Task: estimate the rev-vdW-DF2 result for S6 W2 Zr1 (#164).
Answer: electronic DOS in a window of about ±0.2 eV centered on the Fermi energy 0.335 states/eV per atom

Task: estimate the DFT-r2SCAN result for In2 Ni1 Sn1 (#225).
Answer: electronic DOS in a window of about ±0.2 eV centered on the Fermi energy 0.486 states/eV per atom and mean carrier speed at the Fermi energy 5.986 10⁵ m/s

Task: estimate the DFT-PBEsol result for Heusler Co$_{2}$MnSi (shear strain of +2.25% between the [110] and [001] directions).
Answer: electronic DOS in a window of about ±0.2 eV centered on the Fermi energy 0.300 states/eV per atom, mean carrier speed at the Fermi energy 5.181 10⁵ m/s, DOS spin polarization near E$_{F}$ 96.89 %, largest local spin magnetic moment μ$_{spin}$ 2.932 μ_B, E(ε) − E(0) 2.694 meV/atom and shear stress 3.591 GPa
Experiment gives unstrained Co2MnSi (Heusler, Fm-3m) an ordered moment of 3.57 μB (for Mn).

Q: What does DFT-r2SCAN give for Mn5NiSnGe (Amm2) (-1.5% uniaxial strain along [001], other dimensions held)?
A: The electronic DOS in a window of about ±0.2 eV centered on the Fermi energy is 0.705 states/eV per atom, the DOS spin polarization near E$_{F}$ is -30.57 % and the largest local spin magnetic moment μ$_{spin}$ is 3.211 μ_B.

Task: estimate the rev-vdW-DF2 result for zirconium nitride (ZrN) (#194) (under biaxial strain of +2.25% in the (10$\bar{1}$0) plane).
Answer: electronic DOS in a window of about ±0.2 eV centered on the Fermi energy 0.304 states/eV per atom

Task: estimate the revPBE result for orthorhombic TiPd martensite (+3% axial strain in the [010] direction).
Answer: electronic DOS in a window of about ±0.2 eV centered on the Fermi energy 1.349 states/eV per atom and mean carrier speed at the Fermi energy 2.616 10⁵ m/s

Task: estimate the PBE+D3(BJ) result for S1 Se3 Ti1 W1 (#156) (under biaxial strain of +1% in the (0001) plane).
Answer: electronic DOS in a window of about ±0.2 eV centered on the Fermi energy 0.198 states/eV per atom, E(ε) − E(0) 2.354 meV/atom and average of the two in-plane principal stresses (tension taken as positive) 2.017 GPa

Q: What does DFT-PBE give for a freestanding sheet of tantalum disulfide (TaS$_{2}$) (biaxial in-plane strain ε = +2%)?
A: The electronic DOS in a window of about ±0.2 eV centered on the Fermi energy is 0.571 states/eV per atom and the average in-plane stress σ$_{2D}$ (+ tensile, − compressive) is 2.127 N/m.

Q: What does DFT-r2SCAN give for CuIrAl (Pmmm)?
A: The electronic DOS in a window of about ±0.2 eV centered on the Fermi energy is 0.341 states/eV per atom and the mean carrier speed at the Fermi energy is 8.379 10⁵ m/s.

Q: What does DFT (LDA) give for Ag1 Au3 In1 (#156) (under biaxial strain of +1% in the (0001) plane)?
A: The electronic DOS in a window of about ±0.2 eV centered on the Fermi energy is 0.316 states/eV per atom, the E(ε) − E(0) is 2.184 meV/atom and the average of the two in-plane principal stresses (tension taken as positive) is 1.863 GPa.

Task: estimate the DFT-PBE result for Co1 Cu1 Pt1 Ti1 (#47) (remark: doubtful).
Answer: electronic DOS in a window of about ±0.2 eV centered on the Fermi energy 0.245 states/eV per atom

Task: estimate the DFT-PBE result for Al2 Nb1 Ni1 (#119) (uniaxially strained by +2% along [100], zero transverse strain).
Answer: electronic DOS in a window of about ±0.2 eV centered on the Fermi energy 0.875 states/eV per atom, mean carrier speed at the Fermi energy 2.863 10⁵ m/s, E(ε) − E(0) 2.955 meV/atom and stress along the uniaxial loading direction (positive for tension) 3.471 GPa